First-principles data

According to PBEsol on HSE06 geometries, a fluorine–strontium defect pair (F_O–Sr_Hf) in ordered Hf0.5Zr0.5O2 (Pc, monoclinic) (polar orthorhombic phase, Hf and Zr in alternate (001) planes, charge 0, spin 1/2, on the O site with 2 Hf and 1 Zr at a mean 2.11 Å, about C1 symmetry, nucleus: F with 1 Zr at 2.15 Å, 1 Hf at 2.17 Å, 1 Sr at 2.25 Å and 1 O at 2.35 Å, part of the defect, 5.23 Å from the atom with the most spin) (remark: this charge is never the stable one; the defect's images may have set the spin's place; in a test radical the isotropic part was over 25% off the all-electron value) has an a_iso(¹⁹F) of -0.13 MHz and a ¹⁹F dipolar hyperfine coupling T (A∥ = A_iso + 2T) of 2.18 MHz.
At the r²SCAN on HSE06 geometries level, F on O's site next to La on Al's site in alpha-Al2O3 (R-3c) (charge 0, spin 1/2, about C1 symmetry, nucleus: F with 1 Al at 1.75 Å and 1 La at 2.22 Å, part of the defect, 2.72 Å from the atom with the most spin) (remark: this charge is never the stable one; in a test radical the isotropic part was over 25% off the all-electron value) shows an a_iso(¹⁹F) of 572 MHz and a ¹⁹F dipolar hyperfine coupling T (A∥ = A_iso + 2T) of 107 MHz.